Calculated properties

We ran r2SCAN on tetragonal Sc$_2$ZrNi$_2$ [P4/mbm] and found that its lowest volume plasmon energy E$_p$ is 6.87 eV.
When cubic Ta$_3$Ni$_2$Si [Fd$\bar{3}$m] is calculated with r2SCAN, the lowest volume plasmon energy E$_p$ is 19.26 eV.
When hexagonal Ta$_2$VB$_6$ [P6/mmm] is calculated with r2SCAN, the lowest volume plasmon energy E$_p$ is 23.34 eV.
When cubic Co$_2$PtS$_4$ [Fd$\bar{3}$m] is calculated with r2SCAN, the lowest volume plasmon energy E$_p$ is 22.81 eV.
We ran r2SCAN on AuZnGa [F-43m] and found that its lowest volume plasmon energy E$_p$ is 8.89 eV.
We ran r2SCAN on tetragonal SrPt$_2$Sb$_2$ [P4/nmm] and found that its lowest volume plasmon energy E$_p$ is 13.71 eV.
When hexagonal HfZr$_5$ [P$\bar{6}$2m] is calculated with r2SCAN, the lowest volume plasmon energy E$_p$ is 7.83 eV.
We ran r2SCAN on rhombohedral Ta$_4$C$_2$N [R$\bar{3}$m] and found that its lowest volume plasmon energy E$_p$ is 19.39 eV and its energy width ΔE of the hyperbolic window is 0.00 eV.
When A15 V3As [Pm-3n] is calculated with r2SCAN, the lowest volume plasmon energy E$_p$ is 21.37 eV.
We ran r2SCAN on CaIrCu [Imma] and found that its lowest volume plasmon energy E$_p$ is 11.70 eV.
We ran r2SCAN on orthorhombic CaZn$_2$ [Imma] and found that its lowest volume plasmon energy E$_p$ is 11.38 eV and its energy width ΔE of the hyperbolic window is 0.00 eV.
When cubic Rh$_7$Ga [Fm$\bar{3}$m] is calculated with r2SCAN, the lowest volume plasmon energy E$_p$ is 21.74 eV.
We ran r2SCAN on orthorhombic HfZr$_5$N$_3$ [Cmmm] and found that its lowest volume plasmon energy E$_p$ is 14.80 eV and its energy width ΔE of the hyperbolic window is 0.00 eV.
We ran r2SCAN on cubic ThOs$_2$ [Fd$\bar{3}$m] and found that its lowest volume plasmon energy E$_p$ is 9.73 eV.
We ran r2SCAN on YAuZn [P-62m] and found that its lowest volume plasmon energy E$_p$ is 6.79 eV and its energy width ΔE of the hyperbolic window is 0.00 eV.
When cubic Cu$_3$SbSe$_4$ [P$\bar{4}$3m] is calculated with r2SCAN, the lowest volume plasmon energy E$_p$ is 16.54 eV.